We ran PBEsol on r2SCAN+rVV10 geometries on a rutile cell of 16 TiO2 formula units in which 1 La and 1 V occupy Ti sites (most stable configuration found, cell and ions fully relaxed, P1 symmetry, ideal rutile axes (a ≤ b)) (remark: this method missed its lab check; the rutile cell is partly reconstructed; the rutile cell can't hold a distortion that may lower it) and found that its ε_∞ along a is 6.82, its high-frequency dielectric constant along b is 6.84 and its clamped-ion dielectric constant in the c direction is 8.12.
We ran rev-vdW-DF2 on splitting of chemisorbed CH3NH2 into adsorbed CH2NH2 and a hydrogen adatom on Al-terminated Ni2Al3(10-11) (remark: not checked against measurements) and found that its reaction energy E_rxn, non-interacting separate adsorbates is -0.47 eV.